{"compound": "α-cristobalite SiO2(101) with 4.9 single Si-OH groups per nm²", "system": "reaction O-Fe(iPr-amd)* + H2S → O-Fe(SH)* + HiPr-amd (co-reactant's ligand exchange; following O-H* + Fe(iPr-amd)2 → O-Fe(iPr-amd)* + HiPr-amd; the grafted Fe is bonded to one O and one OH of the surface; iPr-amd = N,N'-diisopropylacetamidinato), lateral cell area of 1.63 nm²", "method": "r2SCAN+rVV10", "ΔZPE‡ (transition state minus adsorbed state) [eV]": -0.05, "change in the transition-state energy on including ZPE, versus separated reactants [eV]": 0.02, "ΔZPE_ads before reaction [eV]": 0.07, "ΔE_ZPE of the overall reaction, from separated reactants to separated products [eV]": 0.16}
{"compound": "H-terminated Ge(110) except at the reaction site", "system": "reaction GeH3Cl(g) → GeH3* + Cl* (dissociative adsorption) at two bonded surface atoms (bare Ge and bare Ge), lateral cell area of 1.36 nm²", "method": "r2SCAN+rVV10", "ΔZPE‡ (transition state minus adsorbed state) [eV]": -0.02, "change in the transition-state energy on including ZPE, versus separated reactants [eV]": 0.01, "ΔZPE_ads before reaction [eV]": 0.02, "ΔE_ZPE of the product state, referenced to the separated reactants [eV]": 0.02}
{"compound": "β-Si3N4(0001) with 6.0 NH2 and 6.0 NH per nm²", "system": "reaction N-Zr(NEtMe)3* + N2H4 → N-Zr(NEtMe)2(NHNH2)* + HNEtMe (co-reactant's ligand exchange; following N-H* + Zr(NEtMe)4 → N-Zr(NEtMe)3* + HNEtMe; the grafted Zr is bonded to one NH and one NH2 of the surface), 1.50 nm² cell", "method": "r2SCAN+rVV10", "zero-point correction to the barrier height measured from the adsorbed reactants [eV]": -0.15, "vibrational zero-point contribution to the saddle-point energy relative to the reactants at infinite separation [eV]": -0.11, "zero-point contribution to the reaction energy, with reactants and products each at infinite separation [eV]": 0.02}